compound, case, functional, remark, result
"amorphous Si2N2O with 1.7 NH2, 3.4 OH and 3.4 NH per nm²", "reaction NH2* + N2H4 → NHNH2* + NH3 (surface group's replacement), simulation box cross-sectional area: 1.18 nm2", transition-state theory on HSE06-D3(BJ)//r2SCAN+rVV10, not checked against measurements; its edge-sharing tetrahedra may be unusually reactive; one patch of a glass that a learned potential made, "log_10 r for barrier crossing from the gas phase (r in s⁻¹ per unoccupied site, p = 1 Torr, T = 100 °C) -7.3; log_10 r for barrier crossing from the gas phase (r in s⁻¹ per unoccupied site, p = 1 Torr, T = 200 °C) -5.7; log_10 r for barrier crossing from the gas phase (r in s⁻¹ per unoccupied site, p = 1 Torr, T = 300 °C) -4.6; log_10 r for barrier crossing from the gas phase (r in s⁻¹ per unoccupied site, p = 1 Torr, T = 400 °C) -3.9; common logarithm of the rate coefficient in s⁻¹ for reaction from the adsorbed state at T = 100 °C -7.0; common logarithm of the rate coefficient in s⁻¹ for reaction from the adsorbed state at T = 200 °C -3.0"
amorphous SiO2 at a free-OH density of 1.4 nm⁻², "ligand transfer O* + POCl3 → O-POCl2* + Cl*, which hands Cl to a top Si atom (originally bonded to 4 O), periodic surface cell, 1.45 nm² in area", transition-state theory on rev-vdW-DF2//r2SCAN+rVV10, "not checked against measurements; a lower path may exist; one patch of a glass that a learned potential made; the site is in a strained three-membered ring; the surface is metastable, as it has a lower form", "log10 of the pseudo-first-order rate constant in s⁻¹ per free site, from the gas at 1 Torr and 150 °C -17.9; log10 of the pseudo-first-order rate constant in s⁻¹ per free site, from the gas at 1 Torr and 250 °C -14.5; log10 of the pseudo-first-order rate constant in s⁻¹ per free site, from the gas at 1 Torr and 350 °C -12.1; log10 of the unimolecular rate constant in s⁻¹ at 150 °C, adsorbed state to transition state -13.8; log10 of the unimolecular rate constant in s⁻¹ at 250 °C, adsorbed state to transition state -8.8; log10 of the unimolecular rate constant in s⁻¹ at 350 °C, adsorbed state to transition state -5.5"
(11-20) surface of 4H-SiC with H adsorbed on the remaining sites, "reaction SiH3CH3(g) → SiH2CH3* + H* (dissociative adsorption; SiH2CH3 goes to the C atom and H to the Si atom) at two bonded surface atoms (bare Si and bare C), simulation box cross-sectional area: 1.07 nm2", transition-state theory on RPBE//r2SCAN+rVV10, r2SCAN+rVV10 missed its lab check on barriers, "log_10 r for barrier crossing from the gas phase (r in s⁻¹ per unoccupied site, p = 1 Torr, T = 1100 °C) -0.1; log_10 r for barrier crossing from the gas phase (r in s⁻¹ per unoccupied site, p = 1 Torr, T = 1350 °C) 0.3; log_10 r for barrier crossing from the gas phase (r in s⁻¹ per unoccupied site, p = 1 Torr, T = 1600 °C) 0.5"
F-terminated Si(110) (one F per surface Si atom), "etch step (*Si)(*SiF)SiF2 + F2(g) → (*Si)SiF3 + *SiF2 (F2 breaking the Si-Si chain bond; once the site has reacted with 1 F2), simulation box with 1.25 nm² in-plane area", transition-state theory on r2SCAN+rVV10, "this method missed its lab check on barriers; a lower path may exist; for an etchant aimed at that atom, though a free one may go elsewhere", common logarithm of the rate in s⁻¹ per empty site for crossing the barrier from the gas at 1 Torr and 25 °C 4.9; common logarithm of the rate in s⁻¹ per empty site for crossing the barrier from the gas at 1 Torr and 250 °C 4.2; common logarithm of the rate in s⁻¹ per empty site for crossing the barrier from the gas at 1 Torr and 600 °C 4.1; common logarithm of the rate coefficient in s⁻¹ for crossing the barrier from the adsorbed state at 25 °C 11.6; common logarithm of the rate coefficient in s⁻¹ for crossing the barrier from the adsorbed state at 250 °C 11.8
H-passivated InN(000-1), "reaction GaCH3(g) + H* → GaH(CH3)* (insertion in a surface bond) at a surface N atom, three-quarters of the surface atoms H-terminated, A = 1.30 nm² per cell", transition-state theory on RPBE//r2SCAN+rVV10, not checked against measurements, "lg(r/s⁻¹) per free surface site, gas → TS, 1 Torr, 400 °C -0.5; lg(r/s⁻¹) per free surface site, gas → TS, 1 Torr, 550 °C 0.1; lg(r/s⁻¹) per free surface site, gas → TS, 1 Torr, 700 °C 0.5; log10 of the rate coefficient in s⁻¹ for crossing the barrier out of the adsorbed state at 400 °C 5.6; log10 of the rate coefficient in s⁻¹ for crossing the barrier out of the adsorbed state at 550 °C 7.0; log10 of the rate coefficient in s⁻¹ for crossing the barrier out of the adsorbed state at 700 °C 8.0"
"hydroxylated In2O3 (bixbyite) (111), 3.4 bridging OH/nm^2", "reaction O-GaEt2* + H2O → O-GaEt(OH)* + C2H6 (co-reactant's ligand exchange; following O-H* + GaEt3 → O-GaEt2* + C2H6; the grafted Ga is bonded to one O and one OH of the surface), slab model with a 1.78 nm² lateral cell", transition-state theory on ωB97M-V//r2SCAN+rVV10, r2SCAN+rVV10 missed its lab check on barriers; a higher saddle may lie on the way; the barrier may be largely the molecule's release from another site, "lg(r/s⁻¹) per free surface site, gas → TS, 1 Torr, 200 °C -2.1; lg(r/s⁻¹) per free surface site, gas → TS, 1 Torr, 300 °C -1.4; lg(r/s⁻¹) per free surface site, gas → TS, 1 Torr, 400 °C -0.9; log10 of the rate coefficient in s⁻¹ for crossing the barrier out of the adsorbed state at 100 °C -5.3; log10 of the rate coefficient in s⁻¹ for crossing the barrier out of the adsorbed state at 200 °C -1.4; log10 of the rate coefficient in s⁻¹ for crossing the barrier out of the adsorbed state at 300 °C 1.1"
bare GaN(10-10), "reaction H2 → H* + H* (dissociative adsorption), 0.99 nm² cell", transition-state theory on r2SCAN+rVV10, this method missed its lab check on barriers, "lg(r/s⁻¹) per free surface site, gas → TS, 1 Torr, 100 °C 3.9; lg(r/s⁻¹) per free surface site, gas → TS, 1 Torr, 200 °C 3.8; lg(r/s⁻¹) per free surface site, gas → TS, 1 Torr, 300 °C 3.7; lg(r/s⁻¹) per free surface site, gas → TS, 1 Torr, 400 °C 3.7"
clean AlSb(110), "reaction PH3(g) → PH2* + H* (dissociative adsorption; PH2 goes to the Al atom and H to the Sb atom) at two bonded surface atoms (bare Al and bare Sb), 1.61 nm² cell", transition-state theory on rev-vdW-DF2//r2SCAN+rVV10, r2SCAN+rVV10 missed its lab check on barriers, "lg(r/s⁻¹) per free surface site, gas → TS, 1 Torr, 400 °C -0.1; lg(r/s⁻¹) per free surface site, gas → TS, 1 Torr, 550 °C 0.5; lg(r/s⁻¹) per free surface site, gas → TS, 1 Torr, 700 °C 0.9; log10 of the rate coefficient in s⁻¹ for crossing the barrier out of the adsorbed state at 400 °C 4.3; log10 of the rate coefficient in s⁻¹ for crossing the barrier out of the adsorbed state at 550 °C 5.9; log10 of the rate coefficient in s⁻¹ for crossing the barrier out of the adsorbed state at 700 °C 7.0"
"Si0.5Ge0.5(100)-(2×1), with one H on each dimer atom", "etch step (*Ge)2(*SiH)Ge• + NF3(g) → (*Ge)2(*SiH)GeF + NF2(g) (the dangling bond taking F from NF3), 1.22 nm² cell", transition-state theory on HSE06-D3(BJ)//r2SCAN+rVV10, this method missed its lab check on barriers; one random arrangement of the alloy; semilocal DFT tends to lower or remove radicals' barriers, common logarithm of the rate in s⁻¹ per empty site for crossing the barrier from the gas at 1 Torr and 25 °C -0.6; common logarithm of the rate in s⁻¹ per empty site for crossing the barrier from the gas at 1 Torr and 250 °C 1.1; common logarithm of the rate in s⁻¹ per empty site for crossing the barrier from the gas at 1 Torr and 600 °C 2.2; common logarithm of the rate coefficient in s⁻¹ for crossing the barrier from the adsorbed state at 25 °C 7.9
"Ge(111), with one H on each top Ge atom", "etch step (*Ge)GeF3 + H2O(g) → *GeH + GeF3(OH)(g) (H2O breaking the last Ge-Ge back bond; once the site has reacted with 2 HF), 1.25 nm² cell", transition-state theory on r2SCAN+rVV10, this method missed its lab check on barriers, common logarithm of the rate in s⁻¹ per empty site for crossing the barrier from the gas at 1 Torr and 25 °C -23.0; common logarithm of the rate in s⁻¹ per empty site for crossing the barrier from the gas at 1 Torr and 250 °C -11.6; common logarithm of the rate in s⁻¹ per empty site for crossing the barrier from the gas at 1 Torr and 600 °C -5.3; common logarithm of the rate coefficient in s⁻¹ for crossing the barrier from the adsorbed state at 25 °C -18.8; common logarithm of the rate coefficient in s⁻¹ for crossing the barrier from the adsorbed state at 250 °C -5.6; common logarithm of the rate coefficient in s⁻¹ for crossing the barrier from the adsorbed state at 600 °C 1.5
β-Si3N4(0001) surface terminated with 6.0 F and 6.0 NH per nm², "ligand transfer F* + SiCl3(CH3) → Cl* + SiFCl2(CH3), which hands Cl to a top Si atom (originally bonded to 3 N and 1 F), periodic surface cell, 1.50 nm² in area", transition-state theory on ωB97M-V//r2SCAN+rVV10 with a CCSD(T) cluster correction, r2SCAN+rVV10 missed its lab check on barriers, "log10 of the pseudo-first-order rate constant in s⁻¹ per free site, from the gas at 1 Torr and 150 °C -24.8; log10 of the pseudo-first-order rate constant in s⁻¹ per free site, from the gas at 1 Torr and 250 °C -20.0; log10 of the pseudo-first-order rate constant in s⁻¹ per free site, from the gas at 1 Torr and 350 °C -16.7; log10 of the unimolecular rate constant in s⁻¹ at 150 °C, adsorbed state to transition state -18.0; log10 of the unimolecular rate constant in s⁻¹ at 250 °C, adsorbed state to transition state -12.4; log10 of the unimolecular rate constant in s⁻¹ at 350 °C, adsorbed state to transition state -8.6"
(111)-oriented platinum with a clean surface, "etch step CF4(g) → CF3 (on 1 Pt) + F (on 1 Pt) (CF4 breaking its C-F bond), periodic surface cell, 1.07 nm² in area", transition-state theory on RPBE//r2SCAN+rVV10, not checked against measurements; its electronic state is in doubt, "log10 of the pseudo-first-order rate constant in s⁻¹ per free site, from the gas at 1 Torr and 25 °C -43.6; log10 of the pseudo-first-order rate constant in s⁻¹ per free site, from the gas at 1 Torr and 250 °C -23.1; log10 of the pseudo-first-order rate constant in s⁻¹ per free site, from the gas at 1 Torr and 600 °C -11.9"
bare NiAl(110), "etch step CH3Cl(g) → CH3 (on 1 Al) + Cl (on 1 Al and 2 Ni) (CH3Cl breaking its C-Cl bond), 0.92 nm² cell", transition-state theory on r2SCAN+rVV10, not checked against measurements, "log10 of the pseudo-first-order rate constant in s⁻¹ per free site, from the gas at 1 Torr and 25 °C -3.8; log10 of the pseudo-first-order rate constant in s⁻¹ per free site, from the gas at 1 Torr and 250 °C -0.7; log10 of the pseudo-first-order rate constant in s⁻¹ per free site, from the gas at 1 Torr and 600 °C 1.2; log10 of the unimolecular rate constant in s⁻¹ at 25 °C, adsorbed state to transition state 0.9; log10 of the unimolecular rate constant in s⁻¹ at 250 °C, adsorbed state to transition state 6.1; log10 of the unimolecular rate constant in s⁻¹ at 600 °C, adsorbed state to transition state 9.0"
fluorinated (-111) surface of monoclinic HfO2 with 18.3 F atoms per nm², "ligand transfer F* + SiBr4 → Br* + SiFBr3, which hands Br to a top Hf atom (originally bonded to 5 F and 3 O), periodic surface cell, 1.31 nm² in area", transition-state theory on ωB97M-V//r2SCAN+rVV10, "r2SCAN+rVV10 missed its lab check on barriers; a higher saddle may lie on the way; a lower path may exist; the products lie above the transition state; the starting site has a lower form; the surface is metastable, as it has a lower form", "log10 of the pseudo-first-order rate constant in s⁻¹ per free site, from the gas at 1 Torr and 150 °C -6.9; log10 of the pseudo-first-order rate constant in s⁻¹ per free site, from the gas at 1 Torr and 250 °C -5.6; log10 of the pseudo-first-order rate constant in s⁻¹ per free site, from the gas at 1 Torr and 350 °C -4.6; log10 of the unimolecular rate constant in s⁻¹ at 150 °C, adsorbed state to transition state -1.0; log10 of the unimolecular rate constant in s⁻¹ at 250 °C, adsorbed state to transition state 1.5; log10 of the unimolecular rate constant in s⁻¹ at 350 °C, adsorbed state to transition state 3.2"
"hydroxylated α-Al2O3(0001), with 15.3 bridging OH per nm²", "reaction (O)2AlMe* + H2O → (O)2Al(OH)* + CH4 (co-reactant's ligand exchange; following O-H* + AlMe3 → O-AlMe2* + CH4 and then O-H* + O-AlMe2* → (O)2AlMe* + CH4; the grafted Al is bonded to two O and one OH of the surface), 1.37 nm² cell", transition-state theory on r2SCAN+rVV10, this method missed its lab check on barriers, "lg(r/s⁻¹) per free surface site, gas → TS, 1 Torr, 100 °C -3.8; lg(r/s⁻¹) per free surface site, gas → TS, 1 Torr, 200 °C -2.6; lg(r/s⁻¹) per free surface site, gas → TS, 1 Torr, 300 °C -1.9; lg(r/s⁻¹) per free surface site, gas → TS, 1 Torr, 400 °C -1.3; log10 of the rate coefficient in s⁻¹ for crossing the barrier out of the adsorbed state at 100 °C -1.8; log10 of the rate coefficient in s⁻¹ for crossing the barrier out of the adsorbed state at 200 °C 1.1"
otherwise H-saturated Ge(001)(2×1), "reaction Si3H8(g) → Si2H5* + SiH3* (dissociative adsorption; Si2H5 goes to the Ge atom and SiH3 to the Sn atom) at neighbouring atoms of two dimers in one row (bare Ge and bare Sn), slab model with a 2.56 nm² lateral cell", transition-state theory on rev-vdW-DF2//r2SCAN+rVV10, r2SCAN+rVV10 missed its lab check on barriers; a lower path may exist, "lg(r/s⁻¹) per free surface site, gas → TS, 1 Torr, 300 °C -1.3; lg(r/s⁻¹) per free surface site, gas → TS, 1 Torr, 400 °C -1.1; lg(r/s⁻¹) per free surface site, gas → TS, 1 Torr, 500 °C -1.0; log10 of the rate coefficient in s⁻¹ for crossing the barrier out of the adsorbed state at 300 °C 6.6; log10 of the rate coefficient in s⁻¹ for crossing the barrier out of the adsorbed state at 400 °C 7.3; log10 of the rate coefficient in s⁻¹ for crossing the barrier out of the adsorbed state at 500 °C 7.9"
CuCl(110), "ligand transfer Cl* + BBr3 → Br* + BClBr2, which hands Br to a top Cu atom (originally bonded to 3 Cl), 1.60 nm² cell", transition-state theory on r2SCAN+rVV10, "this method missed its lab check on barriers; the whole slab distorted, so it may not be the real surface", "log10 of the pseudo-first-order rate constant in s⁻¹ per free site, from the gas at 1 Torr and 150 °C 0.5; log10 of the pseudo-first-order rate constant in s⁻¹ per free site, from the gas at 1 Torr and 250 °C 0.4; log10 of the pseudo-first-order rate constant in s⁻¹ per free site, from the gas at 1 Torr and 350 °C 0.4; log10 of the unimolecular rate constant in s⁻¹ at 150 °C, adsorbed state to transition state 5.5; log10 of the unimolecular rate constant in s⁻¹ at 250 °C, adsorbed state to transition state 6.7; log10 of the unimolecular rate constant in s⁻¹ at 350 °C, adsorbed state to transition state 7.4"
H-passivated Si(001)-(2×1) with one P atom immediately below the reaction site, "reaction GeH4(g) + H* → GeH3* + H2(g) (exchange with a surface group; the molecule's Ge atom gives one of its own H atoms to the leaving group, and takes the surface's) at a surface Si atom, slab model with a 2.36 nm² lateral cell", transition-state theory on HSE06-D3(BJ)//r2SCAN+rVV10, not checked against measurements; its electronic state is in doubt, "lg(r/s⁻¹) per free surface site, gas → TS, 1 Torr, 400 °C -9.0; lg(r/s⁻¹) per free surface site, gas → TS, 1 Torr, 600 °C -5.7; lg(r/s⁻¹) per free surface site, gas → TS, 1 Torr, 800 °C -3.6; lg(r/s⁻¹) per free surface site, gas → TS, 1 Torr, 1000 °C -2.1; log10 of the rate coefficient in s⁻¹ for crossing the barrier out of the adsorbed state at 400 °C -1.8; log10 of the rate coefficient in s⁻¹ for crossing the barrier out of the adsorbed state at 600 °C 1.8"
Si0.75Ge0.25(001) 2×1 surface with spectator H adatoms away from the reaction site, "reaction Ge2H6(g) → GeH3* + GeH3* (dissociative adsorption) at the two atoms of one dimer (bare Si and bare Si), slab model with a 2.41 nm² lateral cell", transition-state theory on r2SCAN+rVV10, this method missed its lab check on barriers; a lower path may exist; a structure isn't fully relaxed; one random arrangement of the alloy, "lg(r/s⁻¹) per free surface site, gas → TS, 1 Torr, 400 °C -0.5; lg(r/s⁻¹) per free surface site, gas → TS, 1 Torr, 600 °C 0.2; lg(r/s⁻¹) per free surface site, gas → TS, 1 Torr, 800 °C 0.7; lg(r/s⁻¹) per free surface site, gas → TS, 1 Torr, 1000 °C 1.1; log10 of the rate coefficient in s⁻¹ for crossing the barrier out of the adsorbed state at 400 °C 7.1; log10 of the rate coefficient in s⁻¹ for crossing the barrier out of the adsorbed state at 600 °C 8.6"
β-phase ZrF4(-111), "ligand transfer F* + SiBr4 → Br* + SiFBr3, which hands Br to a top Zr atom (originally bonded to 6 F), periodic surface cell, 1.80 nm² in area", transition-state theory on HSE06-D3(BJ)//r2SCAN+rVV10, r2SCAN+rVV10 missed its lab check on barriers, "log10 of the pseudo-first-order rate constant in s⁻¹ per free site, from the gas at 1 Torr and 150 °C -5.5; log10 of the pseudo-first-order rate constant in s⁻¹ per free site, from the gas at 1 Torr and 250 °C -4.5; log10 of the pseudo-first-order rate constant in s⁻¹ per free site, from the gas at 1 Torr and 350 °C -3.8; log10 of the unimolecular rate constant in s⁻¹ at 150 °C, adsorbed state to transition state -0.6; log10 of the unimolecular rate constant in s⁻¹ at 250 °C, adsorbed state to transition state 1.7; log10 of the unimolecular rate constant in s⁻¹ at 350 °C, adsorbed state to transition state 3.2"
otherwise uncovered (110) surface of InSb, "reaction AsH3(g) + CH3* → AsH2* + CH4(g) (exchange with a surface group; the molecule's H atom bonds to the surface group's C atom, and the rest of the molecule stays on the surface) at a surface In atom, H on an adjacent Sb, 1.80 nm² surface cell", transition-state theory on r2SCAN+rVV10, not checked against measurements, "lg(r/s⁻¹) per free surface site, gas → TS, 1 Torr, 300 °C -1.9; lg(r/s⁻¹) per free surface site, gas → TS, 1 Torr, 400 °C -1.4; lg(r/s⁻¹) per free surface site, gas → TS, 1 Torr, 500 °C -0.9; log10 of the rate coefficient in s⁻¹ for crossing the barrier out of the adsorbed state at 300 °C 3.5; log10 of the rate coefficient in s⁻¹ for crossing the barrier out of the adsorbed state at 400 °C 4.7; log10 of the rate coefficient in s⁻¹ for crossing the barrier out of the adsorbed state at 500 °C 5.6"
clean InP(110) surface, "etch step CH3Cl(g) → CH3 (on 1 P) + Cl (on 1 In) (CH3Cl breaking its C-Cl bond), periodic surface cell, 1.47 nm² in area", transition-state theory on ωB97M-V//r2SCAN+rVV10, not checked against measurements, "log10 of the pseudo-first-order rate constant in s⁻¹ per free site, from the gas at 1 Torr and 25 °C -2.1; log10 of the pseudo-first-order rate constant in s⁻¹ per free site, from the gas at 1 Torr and 250 °C -0.4; log10 of the pseudo-first-order rate constant in s⁻¹ per free site, from the gas at 1 Torr and 600 °C 0.8; log10 of the unimolecular rate constant in s⁻¹ at 25 °C, adsorbed state to transition state -1.1; log10 of the unimolecular rate constant in s⁻¹ at 250 °C, adsorbed state to transition state 4.6; log10 of the unimolecular rate constant in s⁻¹ at 600 °C, adsorbed state to transition state 7.7"
bare Co(0001) facet, "reaction NH3 → NH2* + H* (dissociative adsorption), slab model with a 0.84 nm² lateral cell", transition-state theory on RPBE//r2SCAN+rVV10, r2SCAN+rVV10 missed its lab check on barriers, "lg(r/s⁻¹) per free surface site, gas → TS, 1 Torr, 200 °C -6.3; lg(r/s⁻¹) per free surface site, gas → TS, 1 Torr, 300 °C -4.8; lg(r/s⁻¹) per free surface site, gas → TS, 1 Torr, 400 °C -3.6; log10 of the rate coefficient in s⁻¹ for crossing the barrier out of the adsorbed state at 100 °C -3.4; log10 of the rate coefficient in s⁻¹ for crossing the barrier out of the adsorbed state at 200 °C -0.1; log10 of the rate coefficient in s⁻¹ for crossing the barrier out of the adsorbed state at 300 °C 2.1"
adsorbate-free Ge(001)-(2×1), "reaction AsH3(g) → AsH2* + H* (dissociative adsorption; AsH2 goes to the B atom and H to the Ge atom) at the two atoms of one dimer (bare Ge and bare B), slab model with a 2.56 nm² lateral cell", transition-state theory on rev-vdW-DF2//r2SCAN+rVV10, r2SCAN+rVV10 missed its lab check on barriers, "lg(r/s⁻¹) per free surface site, gas → TS, 1 Torr, 300 °C 3.1; lg(r/s⁻¹) per free surface site, gas → TS, 1 Torr, 400 °C 3.0; lg(r/s⁻¹) per free surface site, gas → TS, 1 Torr, 500 °C 2.9; log10 of the rate coefficient in s⁻¹ for crossing the barrier out of the adsorbed state at 300 °C 8.8; log10 of the rate coefficient in s⁻¹ for crossing the barrier out of the adsorbed state at 400 °C 9.4; log10 of the rate coefficient in s⁻¹ for crossing the barrier out of the adsorbed state at 500 °C 9.9"
otherwise uncovered (10-10) surface of GaN, "reaction NH3(g) + CH3* → NH2* + CH4(g) (exchange with a surface group; the molecule's H atom bonds to the surface group's C atom, and the rest of the molecule stays on the surface) at a surface In atom next to N, H on an adjacent N, 1.32 nm² surface cell", transition-state theory on RPBE//r2SCAN+rVV10, not checked against measurements, "lg(r/s⁻¹) per free surface site, gas → TS, 1 Torr, 700 °C -1.9; lg(r/s⁻¹) per free surface site, gas → TS, 1 Torr, 900 °C -1.3; lg(r/s⁻¹) per free surface site, gas → TS, 1 Torr, 1100 °C -0.8; log10 of the rate coefficient in s⁻¹ for crossing the barrier out of the adsorbed state at 700 °C 5.5; log10 of the rate coefficient in s⁻¹ for crossing the barrier out of the adsorbed state at 900 °C 6.8; log10 of the rate coefficient in s⁻¹ for crossing the barrier out of the adsorbed state at 1100 °C 7.7"
"diamond(100)-(2×1), with one H on each dimer atom", "etch step (*C)2(*CH)CH + H2O(g) → (*C)(*CH)CH(OH) + *CH (H2O breaking the C-C back bond), 1.01 nm² cell", transition-state theory on rev-vdW-DF2//r2SCAN+rVV10, r2SCAN+rVV10 missed its lab check on barriers, common logarithm of the rate in s⁻¹ per empty site for crossing the barrier from the gas at 1 Torr and 25 °C -78.7; common logarithm of the rate in s⁻¹ per empty site for crossing the barrier from the gas at 1 Torr and 250 °C -43.5; common logarithm of the rate in s⁻¹ per empty site for crossing the barrier from the gas at 1 Torr and 600 °C -24.7; common logarithm of the rate coefficient in s⁻¹ for crossing the barrier from the adsorbed state at 25 °C -72.5
hydroxylated hexagonal La2O3(0001) with a surface OH concentration of 10.0 × 10¹⁴ cm⁻², "reaction O-Zr(C5H5)(NMe2)2* + H2O → O-Zr(C5H5)(NMe2)(OH)* + HNMe2 (co-reactant's ligand exchange; following O-H* + ZrCp(NMe2)3 → O-Zr(C5H5)(NMe2)2* + HNMe2; the grafted Zr is bonded to one O and one OH of the surface), slab model with a 1.20 nm² lateral cell", transition-state theory on HSE06-D3(BJ)//r2SCAN+rVV10, r2SCAN+rVV10 missed its lab check on barriers; the barrier may be largely the molecule's release from another site, "lg(r/s⁻¹) per free surface site, gas → TS, 1 Torr, 400 °C 4.9; log10 of the rate coefficient in s⁻¹ for crossing the barrier out of the adsorbed state at 100 °C 7.1; log10 of the rate coefficient in s⁻¹ for crossing the barrier out of the adsorbed state at 200 °C 8.4; log10 of the rate coefficient in s⁻¹ for crossing the barrier out of the adsorbed state at 300 °C 9.3; log10 of the rate coefficient in s⁻¹ for crossing the barrier out of the adsorbed state at 400 °C 9.9"